1. adsorbed CHOH on Mo(110) (cyclopentadienyl precoverage 2.3 nm⁻²), 1.75 nm² of surface per periodic cell: rev-vdW-DF2 shortest adsorbate-to-substrate C–Mo bond distance 2.10 angstrom, shortest adsorbate-to-substrate H–Mo bond distance 2.07 angstrom, shortest adsorbate-to-substrate O–Mo bond distance 2.31 angstrom, length of the C–H bond in the adsorbed state 1.15 angstrom, length of the C–O bond in the adsorbed state 1.47 angstrom, length of the O–H bond in the adsorbed state 0.98 angstrom